First-principles data

r²SCAN run on MgZn3Se4 (space group P-43m), interstitial P, an ordered alloy finished: net atomic charge of P from Bader analysis, defect charge state +1 = -0.10 e, net atomic charge of P from Bader analysis, defect charge state 0 = -0.41 e, net atomic charge of P from Bader analysis, defect charge state -1 = -0.77 e
r²SCAN run on beta-Ga2O3 (space group C2/m), P_O, 4i Wyckoff site, 3 Ga neighbours, mean distance 1.87 Å finished: net atomic charge of P from Bader analysis, defect charge state +7 = 3.91 e, net atomic charge of P from Bader analysis, defect charge state +5 = 3.90 e